Computed values

Calculations on Mg2NiPdSb2 in P-4m2, No. 115 with r2SCAN+rVV10 yield a density of 6.55 g cm⁻³, a signed distance to the hull of all other phases (positive above) of -6 meV per atom, a cohesive energy Ec of 3.65 eV atom⁻¹ and a density of states at the Fermi level of 0.36 per eV per atom.
With DFT (r2SCAN), we obtain for KPdPb in P21/m a density of 6.33 g cm⁻³, a signed distance to the hull of all other phases (positive above) of -35 meV per atom, a cohesive energy Ec of 2.93 eV atom⁻¹ and a density of states at the Fermi level of 0.26 per eV per atom.
With r2SCAN+rVV10, we obtain for ZrSi2-type LuGe2 a density of 9.03 g cm⁻³, a signed distance to the hull of all other phases (positive above) of -3 meV per atom, a cohesive energy Ec of 4.86 eV atom⁻¹ and a density of states at the Fermi level of 0.35 per eV per atom.
With rev-vdW-DF2, we obtain for Hf2PbH2 in P-3m1, No. 164 a density of 12.91 g cm⁻³ and a density of states at the Fermi level of 0.49 per eV per atom.
Calculations on LiSi2P3 in Imm2 with DFT (r2SCAN) yield a density of 2.28 g cm⁻³, a signed distance to the hull of all other phases (positive above) of 3 meV per atom and a cohesive energy Ec of 3.89 eV atom⁻¹.
With DFT (r2SCAN), we obtain for KBa2H2I3 in I4/mmm, No. 139 a density of 4.19 g cm⁻³, a signed distance to the hull of all other phases (positive above) of 36 meV per atom and a cohesive energy Ec of 3.15 eV atom⁻¹.
Calculations on Rb2KSiS3Cl in Cm with DFT-LDA yield a density of 2.87 g cm⁻³.
Calculations on Th2Au in I4/mcm with DFT (r2SCAN) yield a density of 13.08 g cm⁻³, a signed distance to the hull of all other phases (positive above) of -2 meV per atom, a cohesive energy Ec of 5.56 eV atom⁻¹ and a density of states at the Fermi level of 1.14 per eV per atom.